First-principles data

r2SCAN+SOC run on Ti4PtCu [P4/mmm] finished: formation energy = -0.42 eV per atom
vdW-DF2 run on orthorhombic MnBi2 [Pnnm] (remark: not the ground state; doubtful: it relaxed to a cell whose proportions differ from the given one's by over 8%) finished: volume = 30.6 Å³ per atom
MACE-MPA-0 (machine-learned potential) run on monoclinic Na2BiInTe4 [P2/m] finished: volume = 32.4 Å³ per atom
r²SCAN run on rhombohedral Ga2Al2BAs5 [R3m], (10-10)-plane biaxial strain: +1.5% finished: lowest optical phonon at the zone centre (negative if imaginary) = 48.04 cm⁻¹
HSE06 run on tetragonal YbRu2P2 [I4/mmm] finished: calculated band gap = 0.00 eV
MS-B86bl run on Sn8CSi [I-4] finished: calculated band gap = 0.00 eV
LC-ωPBE run on rhombohedral Sr2ScBiO6 [R-3] finished: calculated smallest direct gap = 9.803 eV
r²SCAN run on Sb2Al2N3P [P3m1] finished: volume = 15.5 Å³ per atom
r²SCAN run on orthorhombic LaAgPt2Zn2 [Cccm], at the lattice parameters of LaAgPt2Al2 (remark: without LO-TO splitting) finished: highest zone-center phonon frequency = 256 cm⁻¹
PBEsol+SOC run on tetragonal Mn2CoAl [P4mm] finished: net magnetic moment = 1.68 μB per atom [measured: Mn2CoAl (inverse Heusler, F-43m): saturation moment per atom 0.5 μB]
PBEsol run on orthorhombic W2RuNi [Pmm2], uniaxial strain ε = -1% along [001] (remark: without LO-TO splitting) finished: highest zone-center phonon frequency = 242 cm⁻¹
r2SCAN+D3(BJ) run on orthorhombic HRhS2 [Pmn21], +2% biaxial strain parallel to (010), zero out-of-plane strain finished: energy relative to the unstrained cell = 7.955 meV/atom, mean in-plane stress, positive in tension = 3.893 GPa